Computed values

| Crystal | Space group | Case | Method | Result |
|---|---|---|---|---|
| Ti3MoRe2(1 2 0) | Cmmm | - | r2SCAN | work function 3.81 eV |
| Sr8Pt7TiTe8O48 | P312 | - | r2SCANh | volume 14.1 Å³/atom |
| tetragonal SrMoO4 | - | - | G₀W₀@r2SCAN | calculated band gap by G0W0 6.20 eV |
| CrAu4 | I4/m | - | r2SCAN | shear modulus 38 GPa; Young's modulus 104 GPa |
| RbTiSe2 | C2/c | - | r2SCAN+rVV10 | shear modulus 9 GPa; Young's modulus 23 GPa |
| CaLaMnSbO6 | Pc | neutral manganese vacancy (VMn), Mn-rich growth conditions | r2SCAN+U | formation energy 4.09 eV |
| monoclinic LiVO3 | - | - | r2SCAN | electronic permittivity by r2SCAN 3.66 |
| Fe2Ni5Ga(1 1 1) | P4/mmm | - | r2SCAN | surface energy 2.27 J/m2 |
| CaSn2O3 | Pnma | - | r2SCAN+rVV10 | volume 17.9 Å³/atom |
| YZr3N4 | R-3m | (01-18) surface, slab: large | r2SCAN | adsorption energy of F by r2SCAN -2.705 eV |
| TiSn9O20(1 0 -1) | C2/m | - | r2SCAN | surface energy 1.20 J/m2 |
| Y4Bi8Ta3SbO28 | P2/m | - | r2SCANh | formation energy -2.34 eV/atom |